Computed values

- cesium cyanide in R3m, no. 160: HSE06 mean electron mass 0.69 electron masses
- Zr5Ni4Al in P4/m: EAM (force field) volume 16.9 Å³ per atom